DFT results

* intermetallic Mg₃Au₂In (P4/mmm, no. 123): PET-MAD-S 1.6 (machine-learned potential) (remark: without LO-TO splitting) ω_max(Γ) 265 1/cm
* LaIrSiN (P4/nmm, no. 129), P(N) defect, 1 in 8: DFT-PBEsol energy of substitution 1.2 eV
* Ti7Nb3 (C2/m), (010) surface, 9.2 Å film: HSEsol mean density of states in a window of roughly ±0.2 eV centred on E_F 1.105 states/eV per atom
* HfTaN₂ (hafnium tantalum nitride) (P3̄m1, no. 164), Sn(Hf) defect, 1 in 9: DFT-PBEsol mean density of states in a window of roughly ±0.4 eV centred on E_F 0.352 states/eV per atom
* Mo₄ReS₈Se₂ (Cm, no. 8): DFT (LDA) mean density of states in a window of roughly ±0.4 eV centred on E_F 0.467 states/eV per atom
* intermetallic Sc₄ZrAg (101) surface (P4/mmm, no. 123), 9.3 Å film: DFT (LDA) (remark: doubtful: it includes the strain energy of another functional's geometry) surface formation energy 1.6 J/m2
* TaNbMnB₄ (tantalum niobium manganese boride) (Imm2, no. 44), (010)-oriented surface, 4.8 Å film: hybrid DFT (HSE06) (remark: doubtful) vacuum work function 4.9 eV
* Sr₃Ca₃V₄O₁₄ (strontium calcium vanadium oxide) (Cmmm, no. 65): DFT (r2SCAN) theoretical band-gap energy 0.0 eV
* intermetallic CoNi₄ (001) surface (I4/m, no. 87), 3.5 Å film: DFT-PBEsol net spin moment 0.9 μ_B/atom
* SrPdP (strontium palladium phosphide) (P6̄m2, no. 187), (112̄0)-oriented surface, 6.1 Å film: DFT (r2SCAN) vacuum work function 3.3 eV
* TlHgInBr₅Cl (P1, no. 1): SevenNet-l3i5 (machine-learned potential) ΔH_f -0.8 eV atom⁻¹
* Si₃CGe₂ (C222₁, no. 20): r²SCAN+rVV10 theoretical max. energy gap near E_F 0.516 eV, theoretical E_gap (HOMO-LUMO) 0.516 eV
* intermetallic Mg₃AuZn₂ (110) surface (P4/mmm, no. 123), 7.0 Å film: DFT (r2SCAN) (remark: doubtful: the cells may differ in a second way, such as a distortion that only some of them made, so their differences needn't come from the stated change) vacuum work function 4.1 eV
* AlSe (P63mc), sheet, 1 layer: DFT (LDA) theoretical minimum direct band gap 2.595 eV
* intermetallic Pt₄Pd₅In₄ (P1̄, no. 2), V(Pt)⁰ defect (site 1 of 2), 26-atom cell, from the pure elements: DFT (r2SCAN) ΔE_f 0.9 eV
* PbO₂ (lead oxide), (110)-oriented film, about 9 Å thick, with Se for the outermost O: hybrid DFT (HSE06) theoretical minimum direct band gap 1.388 eV